First-principles data

At the DFT (PBEsol) level, the (010) surface of Au2Ag6Sb (Immm) (4.3 Å film) (remark: doubtful) shows an electron work function of 4.23 eV. According to HSE06 hybrid DFT, neutral V_O (site 2 of 6) in SrAl6HfO12 (C2, No. 5) (40-atom cell) has a displacement d_max of the most displaced host atom of 0.793 Å. At the DFT (PBEsol) level, BaAgCuSeS (C2/m, No. 12) (remark: doubtful: the cell and its end members may not have kept one structure) shows a mixing energy relative to BaAgCuSe2 and BaAgCuS2 in the Cmme structure of 8.434 meV/atom. At the r2SCAN meta-GGA level, V3WO8 (Immm, No. 71) (remark: doubtful: the cell and its end members may not have kept one structure) shows a mixing energy relative to VO2 and WO2 in the P42/mnm structure of -95.07 meV/atom.